r²SCAN on HSE06 geometries gives B on N's site next to a vacancy of N in h-BN (P63/mmc) (at the measured lattice, charge 0, spin 1/2, about Cs symmetry, nucleus: B with 2 N at 1.43 to 1.46 Å, 3.56 Å from the atom with the most spin) a boron-11 quadrupole coupling constant (QCC) of 3.61 MHz and a Voronoi spin population of the atom of 0.020 electrons.